Computed values

* Bi₃S₄ (R3̄m): r2SCAN+rVV10 volume 26.2 Å³/atom
* Ag₂TaV₂S₆ (P1̄): DFT (r2SCAN) elastic constant (C24) 4.9 GPa, elastic constant (C25) -1.6 GPa, elastic constant (C26) 3.5 GPa, elastic constant (C34) 19.0 GPa, elastic constant (C35) -3.4 GPa, elastic constant (C36) 3.1 GPa